PBEsol gives Fe₂O₅ (C2/m) (remark: not the ground state) an avg. NN distance at the Fe site (6 neighbors) of 1.819 Å.
PBEsol gives BaAlF₆ (Fm-3m) a ν (Hill average) of 0.365.
PBEsol predicts that TlInTeS₄ (I-4) (remark: doubtful) has a static relative permittivity of 21.
r2SCAN+D4 gives RaCaBr₄ (C2/m) a calculated VBM–CBM gap of 4.5 eV.
r²SCAN gives ordered Ba₁.₂₅Sr₀.₇₅Au (Cm) a mean atomic volume of 47 A^3/atom.
optB88-vdW gives TiPtTe₄ (P-3m1) an average DOS within approximately ±0.2 eV of the Fermi level of 0.474 states/eV per atom.
PBEsol gives SnHfO₃ (P2₁/m) a bulk modulus B_0 of 94 GPa.
PBEsol gives Hf₄AuC₂As (P-6m2) (remark: without LO-TO splitting) a maximum zone-center phonon frequency (no LO-TO splitting) of 552 cm⁻¹.
PET-OMat-S (machine-learned potential) predicts that GaAlB₂N₄ (Pm) has a mean atomic volume of 8 A^3/atom.
SCAN+rVV10 predicts that scandium(III) selenide (R-3c) (remark: doubtful: it includes the strain energy of another functional's geometry) has a ΔE_f of -1.9 eV atom⁻¹.
HSE12s gives Au₂CdGeTe₄ (I-42m) an average DOS within approximately ±0.2 eV of the Fermi level of 0.015 states/eV per atom.
PBEsol predicts that CsHO (Cmc2₁) (remark: without LO-TO splitting) has a maximum zone-center phonon frequency (no LO-TO splitting) of 3293 cm⁻¹.
r²SCAN gives HfZr₄Zn (P4/mmm) a mean atomic volume of 22 A^3/atom.
HSE06 gives MgLi₂SiTe₄ (I-42m) (-2% uniaxial strain along [100]) a calculated VBM–CBM gap of 2.2 eV.
PBEsol+U+D3(BJ)-ATM gives ZnInGaTe2Se2 (C2) (remark: doubtful) a mean high-frequency relative permittivity of 10.23 and a mean long-wavelength refractive index of 3.199.
PET-OMat-S+D3(BJ) (machine-learned potential) gives CdSiS₃ (R-3) a mean atomic volume of 19 A^3/atom.